Simulation summary

Tl4SSe [C2/m] / r2SCAN+rVV10 / N(E) within ~0.2 eV of EF: 0.061 states/eV per atom / VRH shear modulus G: 9.55 GPa / Young's modulus (Voigt–Reuss–Hill average): 25.01 GPa / Voigt-Reuss-Hill Poisson ratio ν_VRH: 0.309 / isotropic aggregate VP: 2.035 km s⁻¹ / polycrystalline transverse sound velocity: 1.069 km s⁻¹